- diffusion of the pair of substitutional Cl and a vacancy on Si sites along the (131) twin boundary in C54 TiSi2, axes ordered a < b < c: PBEsol (remark: not checked against measurements) energy of the defect at the boundary minus that of the same defect in bulk TiSi2 -1.39 eV